## BAl2As2Sb (space group Imm2), (100) surface, 7.8 Å film
DFT (LDA) results
electron affinity χ: 4.58 eV

## YAlO3 (yttrium orthoaluminate), slab model of the (11-20) surface, about 11 Å thick, with S for the outermost O
DFT (PBE) results
electron affinity χ: 4.14 eV

## Zn3MgO4 (space group Cm), (010) facet, 6.5 Å film
DFT (r2SCAN) results
electron affinity χ: 3.80 eV

## MgS (magnesium sulfide) (space group P63mc), (10-10) facet, 6.9 Å film
DFT (r2SCAN) results
electron affinity χ: 2.78 eV

## LaCuOTe (lanthanum copper oxytelluride) (space group P4/nmm), (100) facet, 4.2 Å film
DFT (PBE) results
electron affinity χ: 2.68 eV

## ZrO2, (010) film, about 8 Å thick, with W for the outermost Zr
DFT (PBE) results
electron affinity χ: 4.04 eV

## LiNbO3, (0001) film, about 9 Å thick, with H for the outermost Li
r²SCAN+rVV10 results
electron affinity χ: 4.38 eV

## W2S3Te (space group Pmn21), free-standing 2D crystal, 1 layer
PBE+D3(BJ) results
remark: doubtful
electron affinity χ: 4.16 eV

## ZnCdSe2 (space group R3m), (11-20) facet, 10.3 Å film
DFT (r2SCAN) results
electron affinity χ: 4.03 eV

## Janus SnSSe (space group P3m1), sheet, 4 layers
PBE+D3(BJ) results
remark: doubtful
electron affinity χ: 5.89 eV

## Sn4PbSe5 (space group I4/mmm), (110) facet, 9.0 Å film
DFT (PBEsol) results
electron affinity χ: 3.90 eV

## Ge4SSeTe2 (space group Cm), (010) facet, 10.0 Å film
DFT (PBE) results
electron affinity χ: 4.00 eV

## MoWSe4, free-standing 2D crystal
r²SCAN+rVV10 results
electron affinity χ: 3.87 eV

## thortveitite (Sc2Si2O7) (space group C2/m), (110) surface, 15.4 Å film
DFT (LDA) results
electron affinity χ: 3.56 eV

## ZnCd3Se4 (space group P3m1), (11-20) facet, 4.2 Å film
HSE06@PBE results
electron affinity χ: 3.42 eV

## BeLiAs (space group P4/nmm), (100) facet, 7.5 Å film
DFT (PBEsol) results
electron affinity χ: 2.85 eV

## MgHgZnTe3 (space group P3m1), (11-20) surface, 6.7 Å film
DFT (PBEsol) results
electron affinity χ: 3.77 eV

## InScLa2O6 (space group P21/c), (010) facet, 8.8 Å film
WC results
electron affinity χ: 2.78 eV

## SnMgI4Br2, free-standing 2D crystal
hybrid DFT (HSE06) results
electron affinity χ: 5.22 eV

## cubic diamond (carbon), (111) facet, 4.1 Å film, hydrogen-capped
rSCAN results
electron affinity χ: 0.88 eV

## Ga4Se3S, free-standing 2D crystal
HSE06@PBE results
electron affinity χ: 3.41 eV

## GaAl2AsSb2 (space group P3m1), (11-20) surface, 8.6 Å film
HSE06@PBE results
electron affinity χ: 3.80 eV

## CaTe, (110) film, about 9 Å thick, with Mg for the outermost Ca
vdW-DF-cx results
electron affinity χ: 4.02 eV

## SnGe (space group Pmm2), (100) facet, 6.6 Å film, hydrogen-capped
DFT (PBE) results
electron affinity χ: 3.83 eV